DFT results

- Zr2Nb2Fe4AsP3 [Pm]: DFT-LDA (remark: doubtful: it includes the strain energy of another functional's geometry) energy of mixing from ZrNbFe2P2 and ZrNbFe2As2 in the Pmn21 structure 4.966 meV/atom